Simulation summary

MgZn2-type ScRe₂ by mBEEF → density of states within about 0.4 eV of the Fermi energy 0.694 states/eV per atom
Ta₂TiSiC₄ (P3m1, No. 156) by PET-OMAD-S (machine-learned potential) → C44 60.48 GPa, polycrystalline Poisson's ratio ν (Hill average) 0.326, polycrystalline longitudinal sound velocity 6.159 km/s, polycrystalline transverse sound velocity 3.128 km/s, elastic-constant Debye temperature TD 446.0 K
LaRhGe (C2/m, No. 12) by WC → density of states within about 0.2 eV of the Fermi energy 0.484 states/eV per atom
Ir₂Co (C2/m, No. 12), (100) surface plane, 9.3 Å film by DFT-r2SCAN → density of states within about 0.2 eV of the Fermi energy 0.998 states/eV per atom, spin polarization around the Fermi energy -16.48 %, highest spin moment of any atom 2.151 μ_B
Ta₂CN (Cmc2₁, No. 36), (110) surface plane, 8.2 Å film by HISS (remark: doubtful: it includes the strain energy of another functional's geometry) → γ_surf 3.0 J m⁻²
Sc₆IrTe₂ (P-62m, No. 189) by rVV10 → density of states within about 0.4 eV of the Fermi energy 1.060 states/eV per atom
MgMn₂Pd₅ (I4/mmm, No. 139), neutral Pd-site vacancy (VPd) (next to 2 Mg, 4 Mn and 6 Pd), 32-atom cell by DFT-r2SCAN → density of states within about 0.4 eV of the Fermi energy 0.319 states/eV per atom, total spin magnetic moment of the cell 0.065 μ_B, highest spin moment of any atom 4.241 μ_B
Pd₂₅Ge₉ (P-3, No. 147), Au dopant on a Pd site (AuPd) (next to 3 Ge and 9 Pd), 1 in 25 by SevenNet-l3i5 (machine-learned potential) → substitution energy E_sub 0.4 eV
V₂Ru₃Ge₂ (R3m, No. 160), (11-20) surface plane, 6.2 Å film by r2SCAN+SOC → density of states within about 0.2 eV of the Fermi energy 0.686 states/eV per atom
Y₂CuNi₃Ge₄ (P-4m2, No. 115), Pb dopant on a Ge site (PbGe) (site 2 of 3), 1 in 12 by DFT (LDA) (remark: doubtful: it includes the strain energy of another functional's geometry) → substitution energy E_sub 1.9 eV
Hf₄Co₇Ge₆ (Im-3m, No. 229), Pt dopant on a Ge site (PtGe), 1 in 12 by MS-B86bl (remark: doubtful: it includes the strain energy of another functional's geometry) → substitution energy E_sub 0.6 eV
Ti₂RuAl₃ (P6₃/mmc, No. 194) by DFT-PBEsol → C33 285.3 GPa, C44 105.6 GPa, polycrystalline Poisson's ratio ν (Hill average) 0.240, polycrystalline longitudinal sound velocity 7.349 km/s, polycrystalline transverse sound velocity 4.298 km/s, elastic-constant Debye temperature TD 572.4 K
Sr₂PdIn₂Sn₄ (I4/mmm, No. 139), (101) surface plane, 22.7 Å film by DFT-PBEsol → γ_surf 0.6 J m⁻²
InAlS₃ (Cmc2₁, No. 36) by MN12-SX → calculated VBM–CBM gap 2.5 eV
V₂IrCoGe₂ (Pm, No. 6), Ru dopant on an Ir site (Ru_{Ir}) (site 3 of 4), 1 in 8 by DFT-HSE06 (remark: doubtful: it includes the strain energy of another functional's geometry) → substitution energy E_sub 1.5 eV
InGaAl2P2Sb2 (Cm) by PET-OMAD-S (machine-learned potential) → incompressibility 59 GPa
Cs₂Tl₃Cl₅ (C2/m, No. 12), (100) surface plane, 6.7 Å film by PET-OMat-S (machine-learned potential) → γ_surf 0.2 J m⁻²
Ca₆Pt₅Ag (Cmmm, No. 65), (010) surface plane, 14.6 Å film by DFT-PBEsol → density of states within about 0.2 eV of the Fermi energy 0.194 states/eV per atom
Nb₂Mo₂S₅Se₃ (P1, No. 1), Te dopant on a Se site (TeSe) (site 1 of 3), 1 in 6 by rMS-RPBEl → density of states within about 0.4 eV of the Fermi energy 0.555 states/eV per atom
Au₅Ag₄Zn₄ (P-1, No. 2), neutral Au interstitial (Auᵢ), 26-atom cell by DFT-r2SCAN (remark: doubtful: the cell, or its vacuum, may be too small for this result) → density of states within about 0.4 eV of the Fermi energy 0.247 states/eV per atom
Sr₃Pt₄Ga₇ (P-1, No. 2), Zn dopant on a Pt site (ZnPt) (5-fold site), 1 in 8 by DFT-HSE06 → density of states within about 0.4 eV of the Fermi energy 0.351 states/eV per atom
SrTeH₆ (C2/m, No. 12) by SevenNet-0 (machine-learned potential) → mean atomic volume 22 Å³ per atom
ordered PdIn₀.₇₅Al₀.₂₅ (R3, No. 146), neutral Al-site vacancy (VAl), 32-atom cell by DFT-r2SCAN → average outward breathing displacement of the defect's nearest neighbours 0.041 Å, maximum host-atom displacement 0.189 Å
Mg₃V₂O₈ (R-3m, No. 166), P dopant on an O site (P_{O}) (3-fold site), 1 in 32 by DFT-HSE06 → lattice parameter a 6.059 Å, lattice constant c 13.77 Å, mean dopant–nearest-neighbour distance 2.138 Å, per-atom volume change ΔV/V0 2.454 %
Ta3V2N5 (P-6m2), neutral Ta vacancy (site 1 of 2), 40-atom cell, from the pure elements by DFT-PBEsol → ΔEf 3.8 eV
Ruddlesden-Popper K₃Ni₂F₇, Se dopant on a F site (SeF) (site 3 of 3), 1 in 14 by LDA+U (remark: not the ground state; doubtful: the moment doesn't fit the electron count, so bands are partly filled on this k-mesh) → total spin magnetic moment of the cell 8.38 μ_B, highest spin moment of any atom 1.806 μ_B
Hf₃Co₂Au₃ (P-62m, No. 189) by DFT-PBEsol → C33 227.3 GPa, C44 71.21 GPa, polycrystalline Poisson's ratio ν (Hill average) 0.316, polycrystalline longitudinal sound velocity 4.158 km/s, polycrystalline transverse sound velocity 2.159 km/s, elastic-constant Debye temperature TD 282.7 K
Mg₂Ru₂Sn (P4/mbm, No. 127), (100) surface plane, 13.2 Å film by DFT-PBEsol → γ_surf 1.7 J m⁻²
CuInO₃ (R3m, No. 160), (11-20) surface plane, 8.5 Å film by DFT-r2SCAN (remark: doubtful: the cells may differ in a second way, such as a distortion that only some of them made, so their differences needn't come from the stated change) → γ_surf 1.0 J m⁻²
Sn₆SiO₈ (F-43m, No. 216), Bi dopant on a Sn site (BiSn), 8.33% Bi by r2SCAN+rVV10 (remark: doubtful: the cells may be in different spin or electronic states, so their differences needn't come from the stated change) → total spin magnetic moment of the cell 0.333 μ_B, highest spin moment of any atom 0.148 μ_B
VFe₄AlSi₂ (R-3m, No. 166), Ta dopant on a vanadium site (Ta_{V}), 1 in 4 by DFT-HSE06 (remark: doubtful: it includes the strain energy of another functional's geometry) → substitution energy E_sub 0.6 eV
La₃FeAu (C2/m, No. 12), (010) surface plane, 7.7 Å film by DFT-HSE06 (remark: doubtful: it includes the strain energy of another functional's geometry) → γ_surf 0.9 J m⁻²